DFT-LDA predicts that CaMg₂Bi₂ (space group P3̄m1) (+1.5% strain applied along the [0001] axis) (remark: doubtful) has an electron band mass of 0.05 mₑ. GGA-PBEsol predicts that ordered Cd₀.₅Zn₀.₅Ge₂O₅ (space group Amm2) (-2.4% (001) biaxial strain) has an electron band mass of 0.22 mₑ.